Calculated properties

Formula  Space group  Method  Result
Co3NbO8 (cobalt niobium oxide)  Cc  r²SCAN+U  nearest neighbours (Co–O) 1.83 Å; nearest neighbours (Nb–O) 1.87 Å
BaB2Se4  Cccm  r²SCAN+rVV10  nearest neighbours (B–Se) 2.06 Å; nearest neighbours (Ba–Se) 3.33 Å
Sc-Ti-Co compound ScTi3Co2  Pmc21  DFT-r2SCAN  nearest neighbours (Ti–Co) 2.40 Å; nearest neighbours (Sc–Co) 2.64 Å
NpSi3 (neptunium silicide)  Pm-3m  DFT-r2SCAN  nearest neighbours (Np–Si) 2.84 Å
CsEuP4O12  P21/c  DFT-r2SCAN  nearest neighbours (P–O) 1.48 Å; nearest neighbours (Eu–O) 2.35 Å; nearest neighbours (Cs–O) 3.09 Å
C10H12O14Y2  P-1  r²SCAN+rVV10  nearest neighbours (H–O) 0.98 Å; nearest neighbours (H–C) 1.09 Å; nearest neighbours (C–O) 1.25 Å; nearest neighbours (Y–O) 2.22 Å
Sc-Zr-Co compound Sc2ZrCo2  C2/c  DFT-r2SCAN  nearest neighbours (Co–Co) 2.21 Å; nearest neighbours (Zr–Co) 2.52 Å; nearest neighbours (Sc–Co) 2.77 Å
Ru-Ir compound RuIr4  I4/m  DFT-r2SCAN  nearest neighbours (Ir–Ir) 2.69 Å; nearest neighbours (Ru–Ir) 2.70 Å
Fr2Li2P2Se6  C2/m  r²SCAN+rVV10  nearest neighbours (P–Se) 2.19 Å; nearest neighbours (Li–Se) 2.58 Å; nearest neighbours (Fr–Se) 3.76 Å
CaYSb (calcium yttrium antimonide)  I4/mmm  r²SCAN+rVV10  nearest neighbours (Y–Sb) 3.07 Å; nearest neighbours (Ca–Ca) 3.19 Å
SrPb2(BO3)2  P-3  r²SCAN+rVV10  nearest neighbours (B–O) 1.38 Å; nearest neighbours (Pb–O) 2.20 Å; nearest neighbours (Sr–O) 2.50 Å
LaCuO3 (lanthanum copper oxide)  P4/mbm  DFT-r2SCAN  nearest neighbours (Cu–O) 1.93 Å; nearest neighbours (La–O) 2.56 Å